{"compound": "BiSb₂ScSe₂Te₄", "system": "two-dimensional structure, uniaxially strained by +3% along a shortest lattice vector", "method": "DFT (PBE)", "mean electron mass [electron masses]": 0.18}